Computed values

| Compound | Symmetry | System | Theory | Electronic density of states near the Fermi level (within about 0.4 eV) [states/eV per atom] |
|---|---|---|---|---|
| Y2NiRh | Pmma | 1 + 1 superlattice | vdW-DF3-opt2 | 0.539 |